Simulation summary

## 3-atom Pt cluster on clean beta-phase Mo2N(001), prior to any reaction with the substrate
PBEsol results
remark: the same calculation in r2SCAN+rVV10 missed its lab check; rests on an intact structure that is metastable against reacting with the surface; the flat form isn't level
energy of the heaped or upright form less the flat-lying form: 1.92 eV

## Ru4 adsorbed on single-layer 1T-HfS2, prior to any reaction with the substrate
HSE06+D3(BJ)//r2SCAN+rVV10 results
remark: the same calculation in r2SCAN+rVV10 missed its lab check; rests on an intact structure that is metastable against reacting with the surface; the flat form isn't level
energy of the heaped or upright form less the flat-lying form: 1.97 eV